With PBEsol, we obtain for LiNi2Sb [#225] a DOS near EF (about ±0.2 eV) of 0.550 states/eV per atom and a ⟨vF⟩ of 5.679 10⁵ m/s.
Calculations on CuSnBi [#186] with MS2 yield a DOS near EF (about ±0.2 eV) of 0.401 states/eV per atom.
Calculations on RuW3CN3 [#187] with HSE06 yield a DOS near EF (about ±0.2 eV) of 0.397 states/eV per atom.
Calculations on In2C3 [#12] with r2SCAN+SOC yield a DOS near EF (about ±0.2 eV) of 0.088 states/eV per atom.
With r2SCAN, we obtain for Ca2PdAgP2 [#187] a DOS near EF (about ±0.2 eV) of 0.227 states/eV per atom, a direction-averaged ωp of 4.011 eV, a bare in-plane plasma frequency ωp,ab of 4.911 eV, an orientationally averaged ρλ figure of merit of 25.61 10⁻¹⁶ Ω m² and a (ρλ)_ab of 17.09 10⁻¹⁶ Ω m².
With HISS, we obtain for TiCo3Ga4 [#123] a DOS near EF (about ±0.2 eV) of 0.191 states/eV per atom.
With r2SCAN, we obtain for Mo3Cu [#223] (remark: doubtful: the average over energy may be far from the value at the Fermi level itself, and can even change the other way) a DOS near EF (about ±0.2 eV) of 0.720 states/eV per atom.
With HSE06, we obtain for Zr3Pt2NiGa3 [#189] a DOS near EF (about ±0.2 eV) of 0.178 states/eV per atom.
Calculations on WC-type MoP ((11-20)-plane biaxial strain: +1%) with r2SCAN+rVV10 yield a DOS near EF (about ±0.2 eV) of 0.372 states/eV per atom, a ⟨vF⟩ of 6.421 10⁵ m/s, a direction-averaged ωp of 5.482 eV, an orientationally averaged ρλ figure of merit of 11.56 10⁻¹⁶ Ω m², a total energy per atom referenced to zero strain of 4.331 meV/atom and a mean in-plane stress σ∥ (positive = tensile) of 4.800 GPa.
Calculations on LaAu2AgAl2 [#164] (lattice fixed to that of SrAu2AgAl2) with AM05 yield a DOS near EF (about ±0.2 eV) of 0.522 states/eV per atom.
With MS0, we obtain for TiNbMoZn [#99] a DOS near EF (about ±0.2 eV) of 0.789 states/eV per atom and a ⟨vF⟩ of 2.928 10⁵ m/s.
Calculations on YAuInGa4 [#123] with MS1 yield a DOS near EF (about ±0.2 eV) of 0.401 states/eV per atom.
Calculations on CdAu2Sn [#6] with HSE06 yield a DOS near EF (about ±0.2 eV) of 0.288 states/eV per atom and a ⟨vF⟩ of 10.11 10⁵ m/s.
With r2SCAN, we obtain for SrAlSi [#109] (lattice fixed to that of SrGaSi) a DOS near EF (about ±0.2 eV) of 0.396 states/eV per atom, a direction-averaged ωp of 3.827 eV, a bare in-plane plasma frequency ωp,ab of 4.005 eV, a c-axis Drude plasma frequency of 3.444 eV, an orientationally averaged ρλ figure of merit of 19.29 10⁻¹⁶ Ω m² and a (ρλ)_ab of 18.22 10⁻¹⁶ Ω m².
With optB88-vdW, we obtain for Rh2PtAl3 [#123] (lattice fixed to that of Rh2CuAl3) a DOS near EF (about ±0.2 eV) of 0.452 states/eV per atom.
Calculations on GaAl3N3As [P3m1] (-1.6% biaxial strain in the (0001) plane) with LAK yield a DOS near EF (about ±0.2 eV) of 0.129 states/eV per atom.
Calculations on MgZr2Al [#123] with HSE06 yield a DOS near EF (about ±0.2 eV) of 0.501 states/eV per atom and a ⟨vF⟩ of 5.231 10⁵ m/s.
With PBEsol, we obtain for ZrWSi [#69] a DOS near EF (about ±0.2 eV) of 0.682 states/eV per atom, an arithmetic mean of the Voigt and Reuss shear moduli of 111.8 GPa, a VRH-averaged elastic modulus E of 282.3 GPa, a direction-averaged ωp of 3.643 eV, an orientationally averaged ρλ figure of merit of 14.40 10⁻¹⁶ Ω m² and an isotropic Poisson ratio (VRH) of 0.262.
With SOGGA, we obtain for B5N4As [#119] a DOS near EF (about ±0.2 eV) of 0.081 states/eV per atom.
Calculations on rock salt TiC [#225] with MS-B86bl yield a DOS near EF (about ±0.2 eV) of 0.133 states/eV per atom.
Calculations on WPt2Cu [#123] ((100)-plane biaxial strain: -1.5%) with HISS+SOC yield a DOS near EF (about ±0.2 eV) of 0.274 states/eV per atom, a ⟨vF⟩ of 7.361 10⁵ m/s, a total energy per atom referenced to zero strain of 10.17 meV/atom and a mean in-plane stress σ∥ (positive = tensile) of -7.863 GPa.
Calculations on Ti4IrPt [#123] with PBEsol yield a DOS near EF (about ±0.2 eV) of 0.534 states/eV per atom, an arithmetic mean of the Voigt and Reuss shear moduli of 85.97 GPa, a VRH-averaged elastic modulus E of 223.5 GPa, a C11 of 277.4 GPa, a C12 of 146.4 GPa and a C13 of 147.2 GPa.
Calculations on BaAgGa6 [#123] with vdW-DF3-opt2 yield a DOS near EF (about ±0.2 eV) of 0.308 states/eV per atom.
Calculations on TaMn [#221] with MS2 yield a DOS near EF (about ±0.2 eV) of 0.245 states/eV per atom and a ⟨vF⟩ of 7.271 10⁵ m/s.
Calculations on MoCuAl4 [P4/mmm] with MGGAC yield a DOS near EF (about ±0.2 eV) of 0.440 states/eV per atom.
Calculations on NiCu4Sn [#216] with MS1 yield a DOS near EF (about ±0.2 eV) of 0.566 states/eV per atom.
Calculations on Zr2Sb2S [#139] with PBEsol yield a DOS near EF (about ±0.2 eV) of 0.308 states/eV per atom.
Calculations on Nb2Ru3Al [#65] with r2SCAN yield a DOS near EF (about ±0.2 eV) of 0.562 states/eV per atom, a direction-averaged ωp of 3.754 eV and an orientationally averaged ρλ figure of merit of 15.34 10⁻¹⁶ Ω m².
With TM, we obtain for In2Al2N3P [#25] a DOS near EF (about ±0.2 eV) of 0.081 states/eV per atom.
With PBEsol, we obtain for CuGeAsS [#160] (lattice fixed to that of CuGeAsSe) a DOS near EF (about ±0.2 eV) of 0.113 states/eV per atom.
With PBEsol, we obtain for ZrTiAu [#74] a DOS near EF (about ±0.2 eV) of 1.318 states/eV per atom, an arithmetic mean of the Voigt and Reuss shear moduli of 58.34 GPa, a VRH-averaged elastic modulus E of 154.2 GPa, a direction-averaged ωp of 3.513 eV, an orientationally averaged ρλ figure of merit of 10.43 10⁻¹⁶ Ω m² and an isotropic Poisson ratio (VRH) of 0.322.
Calculations on CaAg2AlS4 [I-42m] with HSE06 (remark: doubtful: the average over energy may be far from the value at the Fermi level itself, and can even change the other way) yield a DOS near EF (about ±0.2 eV) of 0.285 states/eV per atom.